SrMoN2 (P63/mmc); r²SCAN; shear modulus: 138 GPa; Young's modulus of elasticity: 341 GPa
rhombohedral GeSe; r2SCAN+rVV10; theoretical density: 5.48 g/cm^3; ΔE vs. competing phases: 54 meV/atom; E_coh per atom: 3.56 eV per atom [expt.: GeSe (Pnma): cohesive energy 642 kJ/mol (heats of formation); GeSe (orthorhombic, Pnma): density 5.52 g/cm³]
Li3SbTe4 (I-42m); r2SCAN+rVV10; formation energy from the elements: -0.60 eV per atom
Bi2MoO6 (C2); r2SCAN+D4; theoretical Eg (direct): 2.40 eV
CaFe2O4-type BaLa2O4 (001) surface; r²SCAN; ionization energy: 4.54 eV
MoSeTe (R3m); rev-vdW-DF2; volume: 22.8 Å3/atom
TlBa2ReO6 (I4/m); r²SCAN; net spin moment: 0.00 μB per atom
Sm3AlO6 (P21/c); r2SCAN+rVV10; volume: 12.8 Å3/atom
Ba4Ge19Zn4 (I-43m), P on the Ge site (P_Ge); the study of a defect (r2SCAN, against HSE06's band edges); ΔHf of the defect at EF = E_VBM + Eg/2 in its most favorable growth limit: -0.25 eV
BeS (R3m); HSE06+D3; volume: 13.8 Å3/atom
TmTaC2 (Pnma); r²SCAN; formation energy from the elements: -0.65 eV per atom
Al9Ir3Lu2 (001) surface (Cmcm); r²SCAN; surface energy per unit area: 1.90 J/m2
MgWN2 (P21/m), (111) surface; r²SCAN; surface energy per unit area: 1.33 J/m2
AlGaIn2P4 (P222_1); HSE; theoretical Eg (direct): 2.30 eV
FeN5NiTh3 (C2/m); r2SCAN+rVV10 (remark: the magnetic order is undecided); net spin moment: 0.30 μB per atom
Ca3LiO6Sb (R-3c); r²SCAN; volume: 12.5 Å3/atom
Ti4NbN5 (I4/m), interstitial H; r²SCAN; binding energy of a single interstitial H atom: -2.42 eV; excess volume of the cell with one added H atom over the pristine cell: 4.1 Å3; difference in total cell magnetic moment (with minus without one interstitial H atom): 0.00 μB
GeLa3NaTe3 (I4_132); HSE; theoretical energy band gap: 0.52 eV
Fe4SiSnTi2 (P4/mmm), compare: mixture; PBEsol against the same mixture relaxed again; PBEsol energy relative to the mixture of competing phases: -66 meV/atom
TlVW6 (P4/nmm); r²SCAN; max. atomic moment: 1.46 μB; magnetisation μ0M: 0.00 T; magnitude of the spin polarisation of the Fermi-level density of states: 0.00 %; magnetic energy difference ΔE = E_other − EFM (lowest-energy other order): -5 meV per magnetic atom
F35N2OP7 (P3m1); r2SCAN+rVV10; shear modulus: 6 GPa; Young's modulus of elasticity: 15 GPa
Al4Ir3Ni4Si4 (P-43m); r²SCAN; theoretical energy band gap: 0.00 eV
DyO6Tm3 (Ia-3); r²SCAN; ε_elec from r2SCAN: 3.74
B5C2N5 (Cm); r²SCAN; theoretical density: 2.20 g/cm^3; ΔE vs. competing phases: 59 meV/atom; E_coh per atom: 6.93 eV per atom